First-principles data

Compound  Symmetry  System  Theory  Remark  Average vF [10⁵ m/s]
In₂NAs  P3m1, #156  +3% equibiaxial strain in (101̄0)  rSCAN  doubtful  3.956